CoTa2Se5 [Cmcm] by r2SCAN+rVV10 -> atomic volume 22.0 A^3/atom